Calculated properties

compound & space group & system & theory & remark & result \\
\hline
(001) orthorhombic Ti$_{3}$Ni surface & #63 & 4.1 Å film & HSE12s & doubtful: it includes the strain energy of another functional's geometry & surface formation energy 2.04 J/m² \\
triclinic Zr$_{4}$N$_{3}$ & #2 & carbon-for-nitrogen substitution (C$_{\mathrm{N}}$) (site 1 of 2), 1 in 12 & r2SCAN+D3(BJ)-ATM & - & substitution energy E$_{sub}$ 1.68 eV \\
orthorhombic BaGa$_{4}$O$_{7}$ & #31 & aluminum-for-gallium substitution (Al$_{\mathrm{Ga}}$) (site 1 of 2), 1 in 16 & HSEsol & doubtful: the cell isn't fully relaxed & theoretical largest E$_{g}$ near the Fermi energy 4.719 eV; theoretical E$_{LUMO}$ − E$_{HOMO}$ 4.719 eV \\
(110) tetragonal Sr$_{3}$YZn$_{4}$ surface & #123 & 5.3 Å film & HISS & - & theoretical band gap E$_{g}$ 0.00 eV \\
CdHgZn3Te5 & R3m & (11-20) surface, 8.8 Å film & GGA-PBEsol & - & ionization energy 5.16 eV \\
hexagonal Cu$_{6}$ZnGa & #187 & neutral copper vacancy (V$_{\mathrm{Cu}}$) (site 2 of 2), 24-atom cell & GGA-PBEsol & - & density of electronic states g(E) within roughly 0.4 eV on either side of the Fermi level 0.285 states/eV per atom \\
(110) cubic ZrIrCoZn surface & #216 & 10.8 Å film & MS-PBEl & - & density of electronic states g(E) within roughly 0.2 eV on either side of the Fermi level 0.640 states/eV per atom \\
orthorhombic Na$_{2}$LiLu$_{3}$Rh$_{3}$Sb$_{3}$ & #44 & - & GGA-PBEsol & - & polycrystalline shear wave velocity 2.280 km/s; Debye temperature derived from elastic moduli 288.6 K \\
tetragonal Sr$_{2}$Ca$_{2}$SbBiO & #107 & arsenic-for-bismuth substitution (As$_{\mathrm{Bi}}$), 1 in 5 & GGA-PBEsol & - & substitution energy E$_{sub}$ -0.49 eV \\
(110) tetragonal Y$_{4}$HfN$_{5}$ surface & #87 & 16.0 Å film & r²SCAN & - & surface formation energy 1.86 J/m² \\
Rb2VMnF6 & Fm-3m & Zr substituting for V, 1 in 4 & HSE & - & theoretical largest E$_{g}$ near the Fermi energy 2.521 eV; total spin magnetic moment of the cell 9 μ_B; maximum site-projected spin moment 4.196 μ_B \\
Nb5Ru3 & P4/mmm & (110) surface, 6.7 Å film & r2SCAN+SOC & - & density of electronic states g(E) within roughly 0.2 eV on either side of the Fermi level 0.935 states/eV per atom \\